DFT results

| crystal | space group | system | functional | remark | result |
|---|---|---|---|---|---|
| a free-standing (100) film of 6 cation layers cut from monoclinic (P21/c) ZrO2 | - | with 1 HF taken up on each face per 28 Å² cell | r2SCAN on r2SCAN+rVV10 geometries | not checked against measurements; sensitive to the arrangement of H | abs(E_vac(top face) − E_vac(bottom face)) 0.00 eV |
| non-crystalline In–Ga–Zn oxide with [In]:[Ga]:[Zn] = 2:1:1 | - | Zn atom (bonded to 4 O; 3.34 Å from the defect) at an O vacancy (charge 0; the missing O was bonded to 1 Ga and 2 Zn; nearest metals Ga at 1.6 Å, Zn at 1.6 Å, Zn at 2.8 Å, Zn at 3.0 Å and Zn at 3.3 Å) | LAK on r2SCAN geometries | such values missed their lab check; a learned potential made the glass | nuclear quadrupole coupling constant C_Q of ⁶⁷Zn 9.5 MHz |
| ordered Hf0.5Zr0.5O2 | No. 7 | N atom occupying an O lattice site, polar orthorhombic phase, Hf and Zr in alternate (001) planes, charge 0, spin 1/2, on the O site with 2 Hf and 1 Zr at a mean 2.11 Å, about C1 symmetry, nucleus: O with 2 Hf at 2.04 to 2.16 Å and 1 Zr at 2.15 Å, 2.67 Å from the atom with the most spin | HSE | this charge is never the stable one | p contribution to the site's PAW-sphere spin magnetisation 0.037 electrons |
| amorphous HfO2 with 6.7 OH per nm² | - | reaction O-H* + SiH4 → O-SiH3* + H2, 1.19 nm² cell | r2SCAN+rVV10 | one patch of a glass that a learned potential made | d(Si–O) of the new bond in the product 1.67 Å |
| oxygen adatom on the (0001) face of ruthenium with a pre-existing adlayer of 1.9 2,4-pentanedionate ligands per nm² | - | 1.59 nm² cell, acac: acetylacetonate | optB88-vdW//rev-vdW-DF2 | the same calculation in rev-vdW-DF2 missed its lab check on clean surfaces | formation energy referenced to gas-phase H2O and H2 -0.49 eV |
| aqueous conversion of [Ga(C2H2O2S)(H2O)4]⁺ (octahedral, singlet, ligand bound by 1 carboxyl O and 1 thiol S) to [Ga(C2H3O2S)(OH)(H2O)2]⁺ (trigonal bipyramidal, singlet, ligand bound by 1 carboxyl O and 1 thiol S, protonated at carboxyl O) | - | balanced by liquid water; ligand, in any protonation state: thioglycolate | LC-ωPBE-D3(BJ)/SMD//B3LYP-D4 with no outer waters | not checked against measurements | ΔG° at 25 °C 3.9 kJ mol⁻¹ |
| acetylacetone (enol) adsorbed on Ge(100)-(2×1), with one Cl on each dimer atom | - | undissociated, 0.78 molecules/nm² | r2SCAN+rVV10 | - | net QTAIM charge of the adsorbate 0.03 e; adsorbate-induced shift of the vacuum level -0.21 eV |
| interfacial O in the Mo(110)/Ta-TaN(0001) coincidence interface (Ta-terminated TaN, WC structure type) | - | one solute atom per 1.05 nm², with TaN strained 1.4% and -0.7% to fit a 15:14 surface-cell match at 0.4° rotation | GGA-PBEsol | the same calculation in r2SCAN missed its lab check; an idealized interface, with no sites tried inside the TaN | solute-induced change in the work of separation per solute atom in the Rice-Wang model, solute on the Mo side after fracture (negative = embrittling) -1.71 eV |
| otherwise clean Si(001)-2×1 | - | reaction SiHCl* → SiCl* + H* (decomposition of an adsorbed fragment; the group's H moves to a surface Si atom that is bonded to its site) bridging neighbouring atoms of two dimers in one row (Si and Si), 2.36 nm² cell | HSE06-D3(BJ)//r2SCAN+rVV10 | not checked against measurements | reaction energy to the product at the most stable site found -0.38 eV |
| SiOCH, modeled as methylated amorphous SiO2 with 2.8 Si-CH3 and 1.4 OH per nm² | - | reaction O-H* + SiMe3(NHSiMe3) → O-SiMe3* + SiMe3(NH2) (SiMe3(NHSiMe3) = hexamethyldisilazane), surface cell area 1.45 nm², p = 10 Pa | transition-state theory on HSE06-D3(BJ)//r2SCAN+rVV10 | r2SCAN+rVV10 missed its lab check on sticking probabilities; one patch of a glass that a learned potential made; the slab may have a lower form | Arrhenius activation energy of the reaction from the adsorbed state at 250 °C 0.88 eV; common logarithm of the forward reaction rate coefficient (per second, from the adsorbed state) at 250 °C 3.1; log10 of the rate constant of the reverse reaction in s⁻¹ at 250 °C -0.5; log10 of the reactive sticking probability at 250 °C -5.7 |
| 4H-SiC(0001), with one H on each top Si atom | - | reaction Si-H* + SiMe3(NMe2) → Si-SiMe3* + HNMe2 (ligand exchange on a hydrogen-ended surface), 0.98 nm² slab cell | r2SCAN+rVV10 | on the hexagonally stacked one of this polytype's two terraces | Bader charge of reacting H (TS) 0.39 e; Bader charge of reacting N (TS) -1.13 e |
| wurtzite ZnO | P63mc | In on Zn's site next to Sn on Zn's site, charge +1, atom: In with 4 O at 2.07 to 2.12 Å, part of the defect | r2SCAN ΔSCF | such values missed their lab check, which had only other elements | initial-state term of ΔE_B(In 3d) (reference: In on the Zn site, defect charge +1) -0.03 eV |
| the transition state in the aqueous cleavage of the In-O bond of In(OH)2(H2O)-OIn(OH)2(H2O) (a cluster model of In2O3) by acid hydrolysis with H3O⁺ | - | 3 further explicit waters, etchant at 1 mol/L, hydrolysis; at this point: In-O breaks | ωB97M-V/SMD//B3LYP-D4 | - | In-O WBO (bond to leaving group) 0.08; IAO partial charge of the central In 1.65 e; leaving O atom charge (IAO) -0.91 e |
| superlattice of alternating (001) layers of perovskite SrTiO3 and BaTiO3 | - | 2 and 2 cation planes in turn, stress-free, space group Cm, pseudocubic axes a ≤ b, single domain at 0 K and fixed strain | LDA | the same calculation in r2SCAN+rVV10 missed its lab check; functionals disagree over twofold along one direction; the cell is polar, so this may be a frozen ferroelectric's response; its symmetry isn't settled; omits the quantum motion that keeps real SrTiO3 non-polar | smallest principal static dielectric constant ε_s,min 118; intermediate principal value of the static permittivity tensor 227; maximum static dielectric eigenvalue ε_max 266 |
| near-interface Al_Ga plus H in an a-HfO2/a-InGa3Zn2O8 stack | - | 1.1 Å into the a-InGa3Zn2O8 from interface 1 | HISS | one site in one model; shallow levels aren't counted | stable defect charge from VBM to CBM of amorphous InGa3Zn2O8 1 e |
| wurtzite GaN with 8.33% Lu on the cation sublattice | - | (0001) film, equibiaxial strain +3%, one SQS realization (Ga44Lu4N48), single polarization domain | GGA-PBEsol | the same calculation in r2SCAN+rVV10 missed its lab check | out-of-plane d33,f of a substrate-clamped film 5.62 pm/V |
| the gas-phase reaction Rh(cod)Cp → Rh(cyclo[CH2CH2CHCHCH2CHCHCH]) + CpH | - | cod: 1,5-cyclooctadiene | CCSD(T)//PBE0-D3(BJ) | the same calculation in ωB97M-V missed its lab check on main-group barriers; the saddle lies below the separated products | enthalpy of activation at 298 K for a single step 349.2 kJ mol⁻¹ |
| Al3Nb | No. 139 | randomly distributed Al vacancies, D0₂₂ structure, 3.1 defects per 100 lattice sites, i.e. 4% of the Al sublattice | r2SCAN on PBEsol geometries | - | approx. Al share of PDOS(E_F) 5 %; approx. Nb share of PDOS(E_F) 95 % |
| [Pt(C3H4N2)(OH)(H2O)2]⁺ cation in water | - | square planar, singlet, ligand bound by 1 ring N, protonated at ring N; ligand, in any protonation state: imidazole | ωB97M-V/SMD//B3LYP-D4 with no outer waters | - | WBI between Pt and the donor N atom in the ligand ring 0.51; Pt–OH Wiberg bond index 0.56; lowest Pt–OH2 Wiberg bond index 0.27; max. WBI(Pt–OH2) 0.28 |
| a-HfO2/a-SiO2 stack (model 2) | - | O atom (bonded to 3 Hf at 1.95 to 2.25 Å; 4.6 Å into the amorphous HfO2 from the interface) in a stack | PBEsol ΔSCF on HSE06 geometries | atoms' shifts narrowly missed their lab check; one small model of the interface | O 1s binding energy shift relative to the average inside the amorphous HfO2 -0.27 eV; initial-state ΔBE(O 1s) vs. mean line in the a-HfO2 interior -0.25 eV; final-state screening component of the O 1s XPS shift from the mean line in the bulk-like region of the amorphous HfO2 -0.02 eV |
| Cu | No. 225 | N atoms dispersed at random in the lattice interstices, defect-to-lattice-site ratio 2.9:100, frozen ions, orientationally averaged | LDA + Kubo-Greenwood on PBEsol geometries | not checked against measurements | residual resistivity ρ_0 26.3 micro-ohm cm; ratio of residual resistivity ρ_0 to defect content 9.1 μΩ cm per % of sites |
| polar orthorhombic (Pca21) HfO2 with Ca on 3.12% of the cation sites and compensating vacancies on 1.56% of the O sites | - | (111) film at 0% biaxial strain, one quasi-random Hf31CaO63 cell, uniform polarization reversal with the polar and spacer layers swapping roles | LDA | not checked against measurements | energy of the switched state relative to the initial state, with the dopant sites unchanged 20.4 meV per formula unit; switched charge density along c divided by two (P_s) 52.9 μC cm⁻² |
| melt-quenched amorphous InGaZnO4 (quench rate 3 K/ps) | - | O atom (bonded to 2 In and 1 Zn; 3.43 Å from the defect) at interstitial H (charge +1; as a hydroxyl; nearest metals In at 2.6 Å, Zn at 2.6 Å, In at 2.6 Å, Ga at 2.7 Å and Zn at 2.9 Å) | r²SCAN | such values missed their lab check; a learned potential made the glass; includes a lasting rearrangement of the glass | NQCC C_Q for ¹⁷O 4.76 MHz; η (EFG) 0.69 |
| Pt(111) (clean surface) | - | C atom (in C3H9Si; bonded to 3 H and Si; one of 3 alike) of the adsorbed product of the step SiMe3(NMe2) → SiMe3* + NMe2*, adsorbed at a surface density of 0.94 × 10¹⁴ per cm² | r2SCAN ΔSCF on r2SCAN+rVV10 geometries | not checked against measurements; the program warned about the relaxation's electronic state; the product may have lower forms | shift in carbon 1s binding energy, after adding the work function of the surface without adsorbate, from that of C bonded to 3 H and one Si in N,N-dimethyltrimethylsilylamine vapour -0.80 eV; initial-state component of the C 1s chemical shift with respect to C with one Si and 3 H neighbours in N,N-dimethyltrimethylsilylamine vapour, after addition of the pre-adsorption surface work function 1.25 eV; electronic relaxation component of the C 1s core-electron binding energy (CEBE) shift from C coordinated by 3 H and one Si in gas-phase N,N-dimethyltrimethylsilylamine, corrected by adding the adsorbate-free substrate's work function -2.05 eV |
| La4CoCd | No. 216 | structure optimized with r2SCAN | r2SCAN + Boltzmann transport with a constant mean free path | this method missed its lab check | effective carrier density derived from the magnitude of the averaged Hall coefficient at 295 K 0.513 ×10²² cm⁻³; μ_H/λ at 295 K (mean free path λ in nm) 2.75 cm²/Vs |
| polar orthorhombic (Pca21) Hf0.5Zr0.5O2 with Y on 3.12% of the cation sites and H on 1.56% of the anion sites | - | stress-free, one quasi-random Zr16Hf15YO63H cell, single domain, axis 1 the long one and 3 along the polarization as counted from fluorite | r²SCAN | not checked against measurements | piezoelectric constant e33 -1.33 C/m2; piezoelectric constant e31 -1.78 C/m2; piezoelectric constant e32 -1.63 C/m2; piezoelectric constant e15 -0.27 C/m2; piezoelectric constant e24 0.66 C/m2 |
| the reaction CH3CCCCH2* → CH2CCCCH2* + H* on Ru/Si-terminated CsCl-type RuSi(110) | - | - | rev-vdW-DF2 | - | C–H distance in the transition state, breaking bond 1.68 Å; transition-state imaginary-mode wavenumber with immobile slab atoms, sign dropped 704 cm^-1; Q_ads^TS (Bader, net) -1.71 e; ZPE difference between transition state and initial state -0.14 eV |
| substitutional aluminum impurity on a host site 2.3 Å below the stepped (321) face of molybdenum | - | - | BEEF-vdW on rescaled rev-vdW-DF2 geometries | the same calculation in rev-vdW-DF2 missed its lab check on pure metals | substitution energy of Al for Mo relative to bulk Al and bulk Mo -0.50 eV; E_segr from a like site at 4.0 Å depth to this site (negative if exothermic) 0.03 eV |
| amorphous Ga-Zn oxide (Ga:Zn = 1:5) | - | O atom (bonded to 1 Ga and 3 Zn; 3.67 Å from the defect) at an O vacancy (charge +2; the missing O was bonded to 4 Zn; nearest metals Zn at 2.4 Å, Zn at 2.5 Å, Zn at 2.5 Å, Zn at 2.7 Å and Zn at 3.6 Å) | HSE06 on r2SCAN geometries | such values missed their lab check; a learned potential made the glass | NQCC C_Q for ¹⁷O -2.61 MHz |
| free-standing wz-GaN(10-10) (bulk space group P6_3mc, thickness of 8 cation layers) | - | clean slab | r2SCAN+rVV10 | not checked against measurements | surface energy γ (mean of both faces) 2.10 J/m2; relative energy (bulk P63mc wurtzite taken as zero) 270.1 meV per cation; abs(E_vac(top face) − E_vac(bottom face)) 0.00 eV |
| single-layer HfSe2 stacked on polar single-layer In2S3 with the α-In2Se3 structure | - | (1×1)/(1×1) heterostructure, polar layer lattice-matched by strain, upon switching its polarization from away from to toward HfSe2 | rev-vdW-DF2 with spin-orbit coupling | not checked against measurements; rough, as the gap is nearly or fully closed | change in the average electrostatic potential at the HfSe2 atoms relative to that at the polar-layer atoms 1.249 V |
| two-atom system of uncharged He and Cu in free space | - | lowest electronic state identified | scalar-relativistic r2SCAN | - | HOMO level at 2 Å separation -4.82 eV; HOMO level at 2.2 Å separation -4.86 eV; HOMO level at 2.4 Å separation -4.84 eV; HOMO level at 2.6 Å separation -4.85 eV; HOMO level at 2.8 Å separation -4.87 eV |